Relaxed structures from a DFT study of these cases:
- C on Ga's site with added H near the interface of SiO2 on the polar faces of GaN
- C on Ga's site near the interface of SiO2 on the polar faces of GaN

They can include metastable forms and reference structures, such as a clean host or a free molecule. Learned potentials proposed many of the starting structures, and made any amorphous part.

A periodic cell (CGa78H7N75O73Si33, charge +2), relaxed in r2SCAN:
267
Lattice="11.4786 0 0 -0.4415 11.4701 0 0.483 -0.349 25.1699" pbc="T T T"
N 2.298 8.85 0.446
N 8.454 7.2 0.512
N 4.585 11.118 0.609
N 9.373 4.185 0.712
N 3.217 5.736 0.726
N 0.115 6.482 0.72
N 5.405 8.014 0.693
N 6.24 4.883 0.757
N 10.706 9.565 0.827
N 1.886 0.465 0.857
N 10.308 1.195 0.912
N 7.185 1.931 0.914
N 1.007 3.472 0.857
N 7.713 10.363 0.855
N 4.106 2.722 0.987
Ga 10.249 7.736 1.236
Ga 4.066 9.352 1.205
Ga 8.004 5.433 1.261
Ga 1.875 7.065 1.258
Ga 7.197 8.552 1.307
Ga 1.026 10.091 1.31
Ga 6.745 0.117 1.38
Ga 3.714 0.881 1.351
Ga 8.969 2.432 1.434
Ga 2.759 3.999 1.438
Ga 11.116 4.741 1.352
Ga 4.991 6.205 1.367
Ga 0.559 1.706 1.495
Ga 5.873 3.194 1.538
Ga 9.453 10.894 1.481
N 10.251 7.774 3.238
N 4.086 9.312 3.229
N 11.135 4.716 3.324
N 8.043 5.491 3.269
N 4.978 6.257 3.323
N 1.893 7.039 3.262
N 7.194 8.54 3.275
N 1.023 10.063 3.289
N 6.737 0.121 3.36
N 3.68 0.879 3.354
N 0.582 1.674 3.426
N 8.94 2.433 3.4
N 2.763 3.974 3.386
N 9.423 10.847 3.415
N 5.859 3.199 3.466
Ga 3.211 5.767 3.944
Ga 0.11 6.514 3.885
Ga 8.51 7.256 3.909
Ga 5.42 8.052 3.885
Ga 2.346 8.806 3.924
Ga 10.741 9.536 3.929
Ga 7.64 10.326 3.94
Ga 1.907 0.37 3.958
Ga 10.286 1.171 4.012
Ga 7.179 1.9 4.011
Ga 4.076 2.669 4.004
Ga 0.991 3.471 3.988
Ga 9.362 4.236 3.954
Ga 6.301 5.006 3.989
Ga 4.538 11.061 3.966
N 1.897 0.363 5.928
N 0.991 3.454 5.932
N 9.345 4.238 5.921
N 3.231 5.753 5.921
N 0.113 6.5 5.874
N 8.518 7.264 5.883
N 5.463 8.05 5.882
N 2.358 8.798 5.921
N 10.754 9.546 5.9
N 7.652 10.343 5.907
N 10.287 1.167 5.974
N 7.151 1.912 5.966
N 4.071 2.662 5.974
N 6.268 5.025 5.978
N 4.542 11.028 5.982
Ga 8.927 2.443 6.528
Ga 2.746 3.969 6.538
Ga 11.128 4.71 6.515
Ga 1.878 7.006 6.488
Ga 10.275 7.78 6.515
Ga 7.233 8.562 6.49
Ga 9.432 10.823 6.523
Ga 6.757 0.115 6.556
Ga 3.653 0.854 6.559
Ga 0.599 1.66 6.553
Ga 5.839 3.22 6.558
Ga 8.041 5.513 6.579
Ga 4.963 6.326 6.556
Ga 4.127 9.228 6.564
Ga 1.019 10.065 6.559
N 1.871 6.979 8.427
N 6.763 0.114 8.537
N 3.676 0.799 8.529
N 0.628 1.64 8.524
N 8.897 2.438 8.467
N 5.812 3.283 8.521
N 2.716 3.958 8.492
N 11.105 4.672 8.472
N 10.269 7.785 8.487
N 7.381 8.628 8.452
N 9.475 10.823 8.49
N 7.99 5.527 8.566
N 4.899 6.548 8.641
N 1.033 10.06 8.556
N 4.21 8.942 8.664
H 6.462 8.411 8.806
Ga 10.281 1.183 9.005
Ga 0.106 6.469 8.991
Ga 7.139 1.963 9.131
Ga 4.047 2.672 9.071
Ga 9.332 4.203 9.126
Ga 1.914 0.364 9.247
Ga 0.95 3.426 9.184
Ga 3.081 5.699 9.201
Ga 8.54 7.273 9.185
Ga 2.217 8.696 9.173
Ga 10.745 9.528 9.205
Ga 7.733 10.393 9.157
Ga 4.594 11.061 9.166
Ga 6.237 5.042 9.272
C 4.778 7.782 9.325
N 5.073 7.855 10.64
N 10.229 1.191 10.884
N 0.204 6.476 10.856
N 3.967 2.704 10.951
N 7.103 1.935 11.08
N 9.315 4.197 11.069
N 3.133 5.677 11.104
N 2.279 8.752 11.109
N 7.754 10.38 11.118
N 4.538 11.093 11.137
N 0.863 3.401 11.211
N 8.5 7.251 11.173
N 1.921 0.378 11.3
N 6.184 4.934 11.253
N 10.761 9.464 11.266
Ga 4.035 9.312 11.361
Ga 11.07 4.809 11.611
Ga 6.797 0.152 11.732
Ga 0.428 1.56 11.728
Ga 8.904 2.402 11.668
Ga 5.692 3.081 11.739
Ga 10.378 7.556 11.695
Ga 9.574 10.942 11.685
Ga 3.735 1.01 11.789
Ga 2.671 3.913 11.81
Ga 7.983 5.426 11.787
Ga 1.844 6.944 11.824
Ga 4.829 6.18 11.865
Ga 7.614 8.699 11.983
Ga 1.058 10.026 11.963
O 10.592 6.052 13.039
O 10.983 0.344 13.182
O 4.877 2.014 13.214
H 2.721 3.82 13.326
H 1.633 6.905 13.329
O 8.923 1.958 13.422
O 6.666 -0.161 13.464
O 8.148 5.342 13.565
O 4.785 6.612 13.628
O 7.363 8.92 13.725
O 1.461 9.795 13.689
Si 9.837 0.933 14.264
Si 9.577 5.594 14.252
Si 7.075 10.378 14.453
O 8.533 11.095 14.728
Si 4.961 2.421 14.829
O 6.047 3.652 14.848
O 10.123 4.242 14.91
O 3.105 8.084 14.932
Si 3.955 6.72 15.049
Si 2.381 9.527 14.977
O 3.57 10.648 14.959
O 2.925 5.453 15.17
O 3.505 2.887 15.343
O 9.632 6.849 15.264
O 10.603 1.699 15.451
O 0.985 3.558 15.612
O 5.46 1.203 15.748
O 6.109 10.247 15.742
Si 10.906 3.235 15.91
Si 2.508 4.051 15.882
O 7.411 5.833 16.019
Si 4.737 11.09 16.007
Si 6.787 4.315 16.151
O 1.545 9.638 16.332
O 4.842 6.792 16.436
Si 8.538 6.96 16.448
O 7.903 3.279 16.674
O 8.204 8.54 16.651
O 10.509 9.893 16.854
O 5.622 4.46 17.271
O 10.354 3.391 17.436
O 2.591 4.226 17.456
Si 0.494 9.621 17.536
Si 9.037 9.666 17.5
O 4.227 10.814 17.505
O 8.114 10.984 17.671
Si 5.285 5.968 17.799
O 9.146 6.491 17.866
Si 8.825 3.216 18.023
O 0.531 8.178 18.291
O 6.618 6.462 18.628
O 0.897 10.813 18.571
O 8.601 1.833 18.804
O 4.063 5.892 18.843
Si 2.759 4.917 18.891
Si 4.89 -0.167 19.041
Si 8.023 0.335 18.986
Si 8.14 5.99 19.045
O 9.402 9.223 19.02
O 6.432 0.297 19.132
O 8.344 4.379 19.052
O 1.471 5.83 19.235
O 3.996 1.162 19.294
Si 0.986 7.329 19.603
O 2.967 3.68 19.889
O 4.054 10.051 20.016
Si 1.203 -0.099 20.096
O 1.641 1.452 20.278
Si 3.134 2.128 20.28
O 2.245 8.099 20.256
O 8.164 11.108 20.333
O 8.585 6.633 20.447
Si 9.441 10.126 20.38
O 10.713 11.108 20.544
O 11.216 7.164 20.644
Si 2.882 9.412 20.954
O 1.73 10.54 21.086
Si 9.754 7.379 21.292
O 9.448 8.961 21.488
O 3.944 2.222 21.677
O 5.341 0.054 22.32
O 3.254 8.948 22.477
Si 4.819 1.49 22.802
O 9.654 6.752 22.812
O 5.728 8.962 23.418
O 4.922 4.474 23.509
O 1.127 7.64 23.509
O 6.037 2.235 23.59
O 9.759 2.223 23.632
O 11.06 4.584 23.553
O 2.324 5.027 23.571
O 1.115 1.189 23.744
O 8.362 4.427 23.652
O 6.963 6.556 23.655
O 7.782 -0.247 23.815
O 4.263 6.912 23.81
Si 2.291 8.698 23.774
O 9.909 10.645 23.84
Ga 5.594 10.707 23.758
Ga 0.762 5.893 23.915
Si 8.522 7.036 23.932
O 8.312 8.625 23.853
O 1.629 10.191 23.893
O 3.696 1.03 23.956
Ga 6.602 3.999 23.963
Ga 10.848 0.89 24.094
Si 9.787 3.764 24.05
Si 3.773 5.379 24.089
Si 5.728 7.556 24.084
Si 8.438 10.164 24.245
Si 2.308 0.274 24.258
H 1.505 3.07 25.002
H 11.138 9.34 24.98
H 7.633 1.555 25.057
H 4.678 2.394 25.14

A periodic cell (CGa78H7N75O73Si33, charge +2), relaxed in r2SCAN:
267
Lattice="11.4786 0 0 -0.4415 11.4701 0 0.483 -0.349 25.1699" pbc="T T T"
N 2.289 8.853 0.427
N 8.449 7.203 0.504
N 4.583 11.118 0.588
N 9.37 4.187 0.693
N 6.238 4.883 0.73
N 3.205 5.738 0.699
N 0.104 6.484 0.699
N 5.4 8.014 0.676
N 1.872 0.465 0.841
N 0.995 3.474 0.839
N 10.698 9.565 0.818
N 7.716 10.359 0.842
N 10.305 1.195 0.895
N 7.188 1.937 0.884
N 4.095 2.733 0.951
Ga 8.001 5.431 1.237
Ga 1.864 7.065 1.23
Ga 10.244 7.737 1.224
Ga 4.057 9.355 1.173
Ga 6.749 0.124 1.338
Ga 3.704 0.892 1.306
Ga 11.109 4.746 1.339
Ga 4.981 6.197 1.332
Ga 7.192 8.552 1.287
Ga 1.015 10.096 1.291
Ga 8.968 2.437 1.414
Ga 2.746 4.002 1.412
Ga 0.552 1.71 1.481
Ga 5.865 3.191 1.502
Ga 9.452 10.899 1.469
N 8.042 5.495 3.244
N 1.879 7.048 3.237
N 10.241 7.782 3.235
N 4.072 9.328 3.209
N 6.741 0.139 3.32
N 3.659 0.902 3.313
N 11.131 4.73 3.313
N 4.963 6.244 3.286
N 7.18 8.544 3.27
N 1.002 10.077 3.273
N 0.57 1.683 3.413
N 8.94 2.444 3.381
N 5.85 3.194 3.426
N 2.747 3.979 3.356
N 9.412 10.855 3.408
Ga 5.391 8.035 3.82
Ga 1.897 0.384 3.942
Ga 9.361 4.245 3.943
Ga 3.191 5.768 3.917
Ga 0.103 6.525 3.883
Ga 8.504 7.252 3.882
Ga 2.319 8.816 3.881
Ga 10.727 9.545 3.927
Ga 7.627 10.344 3.906
Ga 4.534 11.108 3.897
Ga 10.277 1.182 4.005
Ga 7.18 1.917 3.984
Ga 4.065 2.687 3.979
Ga 0.982 3.479 3.979
Ga 6.299 4.995 3.95
N 5.402 8.023 5.833
N 1.883 0.379 5.916
N 7.163 1.93 5.934
N 4.06 2.694 5.948
N 0.975 3.463 5.921
N 9.35 4.257 5.91
N 6.284 5.003 5.912
N 3.2 5.759 5.879
N 0.103 6.532 5.88
N 8.491 7.272 5.891
N 2.33 8.827 5.894
N 10.732 9.559 5.902
N 7.62 10.346 5.904
N 4.545 11.111 5.903
N 10.271 1.169 5.968
Ga 7.17 8.555 6.309
Ga 4.106 9.322 6.334
Ga 6.75 0.161 6.548
Ga 3.632 0.9 6.54
Ga 8.929 2.463 6.525
Ga 5.839 3.218 6.546
Ga 2.725 3.987 6.547
Ga 11.129 4.732 6.516
Ga 4.951 6.245 6.53
Ga 1.885 7.027 6.486
Ga 10.252 7.798 6.528
Ga 9.408 10.831 6.524
Ga 0.582 1.675 6.556
Ga 8.025 5.503 6.578
Ga 0.997 10.089 6.566
N 1.908 7.033 8.427
N 6.781 0.202 8.524
N 3.632 0.879 8.503
N 0.607 1.655 8.523
N 8.921 2.471 8.462
N 5.823 3.225 8.501
N 2.681 3.987 8.496
N 11.12 4.715 8.468
N 4.912 6.132 8.496
N 10.184 7.816 8.499
N 6.914 8.667 8.511
N 4.535 9.296 8.492
N 9.425 10.816 8.488
N 7.984 5.526 8.555
C 5.704 8.913 8.585
N 1.011 10.081 8.559
Ga 10.277 1.201 9.03
Ga 0.107 6.504 9.007
H 5.098 7.015 8.962
Ga 4.028 2.737 9.083
Ga 9.361 4.226 9.14
Ga 7.173 2.013 9.156
Ga 0.95 3.448 9.205
Ga 3.151 5.721 9.223
Ga 10.706 9.55 9.25
Ga 4.598 11.319 9.228
Ga 1.9 0.398 9.269
Ga 6.239 4.954 9.288
Ga 8.536 7.19 9.298
Ga 2.119 8.704 9.258
Ga 7.717 10.551 9.268
N 10.221 1.179 10.902
N 0.216 6.544 10.865
N 3.977 2.755 10.963
N 7.118 1.965 11.099
N 9.343 4.223 11.07
N 3.214 5.76 11.132
N 2.397 8.811 11.1
N 4.534 11.151 11.133
N 0.879 3.434 11.22
N 8.493 7.285 11.202
N 7.736 10.373 11.152
N 1.925 0.416 11.306
N 6.199 4.953 11.273
N 10.791 9.494 11.273
N 5.487 8.041 11.487
Ga 4.189 9.298 11.533
Ga 11.094 4.857 11.622
Ga 0.415 1.579 11.746
Ga 8.92 2.429 11.687
Ga 10.347 7.601 11.731
Ga 9.54 10.915 11.747
Ga 6.798 0.179 11.768
Ga 3.744 1.059 11.808
Ga 5.705 3.126 11.77
Ga 2.704 3.994 11.829
Ga 7.991 5.445 11.806
Ga 1.894 6.99 11.822
Ga 4.915 6.293 12.042
Ga 7.223 8.613 11.979
Ga 1.105 10.052 11.957
O 10.614 6.08 13.054
O 10.966 0.359 13.206
O 4.882 2.031 13.222
H 2.693 3.9 13.348
H 1.638 6.977 13.32
O 8.943 2.011 13.442
O 6.219 11.274 13.482
O 8.191 5.312 13.58
O 7.576 8.985 13.728
O 1.5 9.764 13.675
O 4.786 6.213 13.861
Si 9.831 0.97 14.295
Si 9.61 5.598 14.273
Si 7.123 10.363 14.464
Si 4.976 2.428 14.842
O 8.515 11.177 14.802
O 6.095 3.619 14.87
O 10.183 4.265 14.947
O 3.206 8.062 14.86
Si 2.425 9.476 14.961
O 3.577 10.63 14.969
Si 3.929 6.641 15.164
O 3.53 2.938 15.336
O 9.638 6.844 15.293
O 2.771 5.503 15.386
O 10.6 1.714 15.49
O 5.449 1.191 15.75
O 1.001 3.498 15.715
O 6.127 10.231 15.744
Si 10.912 3.236 15.966
Si 2.504 4.022 15.979
O 7.386 5.851 16.029
Si 4.757 11.072 16.003
Si 6.794 4.322 16.168
O 1.564 9.527 16.309
Si 8.529 6.956 16.46
O 4.78 6.795 16.569
O 7.924 3.308 16.711
O 8.201 8.533 16.67
O 10.523 9.866 16.858
O 5.627 4.45 17.289
O 10.359 3.392 17.491
Si 0.514 9.577 17.516
Si 9.047 9.654 17.505
O 4.236 10.809 17.504
O 2.66 4.072 17.56
O 8.141 10.981 17.692
Si 5.278 5.933 17.876
O 9.127 6.47 17.88
Si 8.829 3.215 18.067
O 0.532 8.154 18.307
O 0.934 10.781 18.535
O 6.613 6.433 18.693
O 8.594 1.825 18.834
O 4.08 5.809 18.945
Si 4.894 -0.172 19.037
Si 8.03 0.322 19.002
Si 2.763 4.858 18.952
O 9.398 9.192 19.024
O 6.439 0.277 19.144
O 8.355 4.367 19.113
Si 8.144 5.976 19.077
O 1.471 5.797 19.209
O 4.01 1.164 19.306
Si 1.004 7.294 19.6
O 2.912 3.665 20.008
O 4.048 10.045 20.012
Si 1.208 -0.138 20.059
O 1.644 1.406 20.271
Si 3.124 2.1 20.301
O 2.276 8.049 20.253
Si 9.447 10.105 20.37
O 8.164 11.081 20.35
O 8.605 6.631 20.471
O 10.713 11.098 20.493
O 11.248 7.132 20.66
Si 2.883 9.383 20.936
O 1.704 10.482 21.064
Si 9.786 7.37 21.297
O 9.493 8.954 21.495
O 3.93 2.185 21.701
O 5.369 0.044 22.299
O 3.251 8.949 22.474
Si 4.831 1.464 22.8
O 9.682 6.751 22.827
O 5.738 8.951 23.391
O 4.917 4.464 23.492
O 11.066 4.562 23.533
O 2.317 5.033 23.545
O 1.115 7.639 23.496
O 6.038 2.226 23.588
O 9.751 2.212 23.622
O 8.362 4.42 23.629
O 6.972 6.55 23.643
O 1.121 1.198 23.726
Ga 5.604 10.691 23.736
O 7.787 -0.249 23.812
O 4.27 6.905 23.788
O 8.312 8.624 23.839
Si 2.274 8.701 23.755
O 9.917 10.641 23.83
Ga 6.601 3.996 23.934
Ga 0.749 5.89 23.887
Si 8.529 7.036 23.921
O 1.6 10.186 23.88
O 3.714 0.98 23.955
Si 9.785 3.756 24.029
Ga 10.854 0.889 24.074
Si 3.767 5.376 24.061
Si 5.733 7.548 24.061
Si 2.301 0.267 24.24
Si 8.447 10.161 24.23
H 7.643 1.565 25.026
H 1.484 3.071 24.984
H 11.128 9.34 24.97
H 4.67 2.416 25.106

A periodic cell (CGa78H7N75O73Si33, charge +3, net moment 1 μB), relaxed in r2SCAN:
267
Lattice="11.4786 0 0 -0.4415 11.4701 0 0.483 -0.349 25.1699" pbc="T T T"
N 2.304 8.849 0.408
N 8.475 7.218 0.518
N 4.592 11.125 0.58
N 9.393 4.199 0.698
N 3.237 5.732 0.707
N 0.13 6.476 0.692
N 5.41 8.027 0.667
N 1.873 0.454 0.833
N 1.012 3.467 0.841
N 6.282 4.95 0.761
N 10.705 9.563 0.825
N 7.721 10.366 0.841
N 10.307 1.192 0.89
N 7.199 1.957 0.859
N 4.11 2.732 0.9
Ga 1.881 7.065 1.237
Ga 10.276 7.737 1.241
Ga 4.061 9.365 1.186
Ga 6.761 0.142 1.343
Ga 3.704 0.896 1.305
Ga 8.059 5.456 1.3
Ga 7.206 8.566 1.307
Ga 1.023 10.086 1.306
Ga 8.983 2.443 1.424
Ga 2.761 3.992 1.423
Ga 11.138 4.744 1.359
Ga 4.989 6.233 1.381
Ga 0.555 1.705 1.486
Ga 5.878 3.215 1.46
Ga 9.458 10.898 1.48
N 1.896 7.051 3.234
N 10.258 7.783 3.24
N 4.084 9.335 3.204
N 6.751 0.15 3.312
N 3.669 0.91 3.298
N 11.149 4.733 3.32
N 8.065 5.505 3.269
N 4.976 6.257 3.307
N 7.192 8.55 3.274
N 1.017 10.078 3.276
N 0.58 1.684 3.41
N 8.953 2.452 3.379
N 5.862 3.209 3.387
N 2.764 3.98 3.353
N 9.422 10.858 3.41
Ga 5.404 8.049 3.847
Ga 1.909 0.388 3.949
Ga 3.201 5.769 3.933
Ga 0.119 6.528 3.9
Ga 8.521 7.267 3.907
Ga 2.333 8.819 3.894
Ga 10.74 9.55 3.939
Ga 7.635 10.355 3.919
Ga 4.544 11.117 3.902
Ga 10.288 1.184 4.016
Ga 7.187 1.931 3.982
Ga 4.085 2.692 3.981
Ga 0.998 3.477 3.988
Ga 9.383 4.245 3.965
Ga 6.313 4.998 3.964
N 5.412 8.032 5.84
N 1.894 0.383 5.914
N 7.172 1.939 5.926
N 4.074 2.699 5.94
N 0.988 3.465 5.923
N 9.363 4.261 5.918
N 6.296 5.006 5.914
N 3.21 5.761 5.883
N 0.116 6.535 5.885
N 8.501 7.281 5.901
N 2.342 8.83 5.896
N 10.743 9.563 5.905
N 7.628 10.353 5.905
N 4.553 11.117 5.897
N 10.281 1.173 5.969
Ga 7.18 8.564 6.335
Ga 4.115 9.33 6.352
Ga 3.642 0.907 6.546
Ga 8.938 2.466 6.535
Ga 11.143 4.734 6.531
Ga 4.962 6.25 6.54
Ga 1.897 7.031 6.499
Ga 10.265 7.803 6.542
Ga 9.418 10.836 6.534
Ga 6.758 0.17 6.553
Ga 0.593 1.678 6.567
Ga 5.849 3.223 6.557
Ga 2.737 3.988 6.556
Ga 8.037 5.507 6.59
Ga 1.008 10.094 6.575
N 1.917 7.035 8.432
N 6.787 0.207 8.522
N 3.639 0.884 8.502
N 0.614 1.657 8.526
N 8.928 2.473 8.466
N 5.831 3.229 8.504
N 2.69 3.989 8.499
N 11.13 4.717 8.475
N 4.922 6.135 8.499
N 10.196 7.817 8.504
N 6.914 8.674 8.505
N 4.534 9.303 8.486
N 9.432 10.818 8.49
N 7.994 5.527 8.559
C 5.703 8.92 8.582
N 1.02 10.084 8.562
Ga 10.285 1.203 9.039
Ga 0.118 6.505 9.02
H 5.109 7.016 8.968
Ga 4.035 2.74 9.091
Ga 7.179 2.016 9.165
Ga 0.959 3.449 9.218
Ga 9.371 4.225 9.151
Ga 3.16 5.723 9.231
Ga 4.604 11.327 9.234
Ga 1.908 0.401 9.277
Ga 6.248 4.957 9.297
Ga 8.554 7.185 9.309
Ga 2.128 8.707 9.266
Ga 10.713 9.552 9.258
Ga 7.723 10.558 9.273
N 10.226 1.181 10.909
N 0.222 6.545 10.876
N 3.982 2.755 10.968
N 7.122 1.967 11.104
N 9.349 4.223 11.079
N 3.221 5.761 11.136
N 2.404 8.811 11.105
N 4.537 11.153 11.133
N 0.885 3.436 11.228
N 8.5 7.285 11.206
N 7.74 10.376 11.153
N 1.929 0.418 11.31
N 6.205 4.952 11.276
N 10.794 9.495 11.272
N 5.492 8.041 11.476
Ga 4.195 9.3 11.536
Ga 11.1 4.859 11.636
Ga 8.924 2.43 11.696
Ga 10.353 7.603 11.744
Ga 6.802 0.18 11.771
Ga 3.749 1.059 11.817
Ga 0.419 1.578 11.756
Ga 5.708 3.127 11.778
Ga 2.711 3.996 11.836
Ga 7.995 5.446 11.813
Ga 1.902 6.991 11.831
Ga 9.543 10.915 11.754
Ga 4.921 6.296 12.044
Ga 7.226 8.612 11.976
Ga 1.106 10.052 11.953
O 10.612 6.084 13.064
O 10.962 0.353 13.213
O 4.878 2.024 13.226
H 1.647 6.963 13.328
O 8.934 2 13.447
H 2.707 3.901 13.354
O 6.211 11.264 13.482
O 8.184 5.32 13.586
O 7.583 8.982 13.723
O 1.483 9.74 13.668
O 4.796 6.217 13.861
Si 9.824 0.962 14.303
Si 9.605 5.597 14.28
Si 7.118 10.354 14.461
Si 4.967 2.416 14.849
O 8.504 11.172 14.812
O 6.086 3.606 14.88
O 10.171 4.254 14.943
O 3.207 8.056 14.866
Si 2.41 9.462 14.951
O 3.556 10.624 14.957
Si 3.935 6.637 15.162
O 3.522 2.927 15.348
O 9.635 6.833 15.313
O 2.777 5.498 15.377
O 10.594 1.706 15.496
O 0.993 3.498 15.702
O 6.112 10.211 15.733
O 5.435 1.175 15.753
Si 10.906 3.232 15.962
Si 2.495 4.021 15.969
O 7.384 5.827 16.046
Si 4.744 11.053 15.985
Si 6.786 4.301 16.18
O 1.533 9.515 16.29
Si 8.518 6.938 16.472
O 4.784 6.786 16.571
O 7.913 3.284 16.72
O 8.161 8.51 16.672
O 10.478 9.84 16.842
O 5.619 4.436 17.303
O 10.356 3.391 17.489
Si 0.472 9.543 17.482
Si 9.004 9.637 17.496
O 4.222 10.777 17.49
O 2.631 4.089 17.554
O 8.096 10.964 17.688
Si 5.277 5.925 17.878
O 9.118 6.47 17.9
Si 8.829 3.202 18.067
O 0.5 8.117 18.269
O 0.888 10.726 18.523
O 6.606 6.417 18.713
O 8.604 1.81 18.836
Si 2.748 4.878 18.94
O 4.072 5.815 18.946
Si 4.864 -0.15 19
Si 7.996 0.324 18.988
O 9.358 9.177 19.018
O 6.399 0.327 19.125
O 8.353 4.35 19.118
Si 8.137 5.957 19.088
O 3.95 1.178 19.23
O 1.468 5.815 19.238
Si 0.982 7.313 19.586
Si 1.138 -0.145 20.016
O 2.889 3.674 19.994
O 4.028 10.11 20.039
O 1.521 1.425 20.114
Si 3.003 2.088 20.183
O 2.231 8.114 20.241
O 8.103 11.066 20.341
Si 9.386 10.092 20.36
O 8.598 6.593 20.501
O 10.662 11.072 20.492
O 11.232 7.167 20.655
Si 2.841 9.439 20.927
O 1.683 10.566 21.06
Si 9.771 7.376 21.291
O 9.423 8.948 21.495
O 3.693 2.049 21.652
O 5.5 0.097 22.28
O 3.225 9.013 22.477
Si 4.661 1.388 22.692
O 9.723 6.784 22.845
O 5.867 2.29 23.379
O 5.697 8.942 23.367
O 11.135 4.515 23.526
O 1.168 7.575 23.46
O 9.73 2.211 23.647
O 4.977 4.34 23.565
O 8.469 4.488 23.587
O 2.368 4.949 23.557
O 1.104 1.188 23.724
O 6.994 6.509 23.668
O 4.352 6.802 23.729
Si 2.251 8.7 23.747
O 7.773 -0.252 23.817
O 8.242 8.612 23.848
O 9.902 10.625 23.818
Ga 5.593 10.679 23.77
O 3.694 0.832 23.903
Ga 0.804 5.845 23.889
Si 8.586 7.048 23.946
O 1.493 10.141 23.891
Si 9.841 3.753 24.044
Ga 6.726 4.461 23.985
Ga 10.835 0.876 24.073
Si 3.8 5.313 24.091
Si 5.74 7.557 24.07
Si 2.242 0.214 24.242
Si 8.435 10.156 24.233
H 7.71 1.58 25.004
H 1.495 3.068 24.986
H 11.139 9.341 24.978
H 4.661 2.425 25.055
